{"compound": "SnCd2GeP4", "space_group": "I-4", "method": "r2SCANh", "volume [Å³/atom]": 24}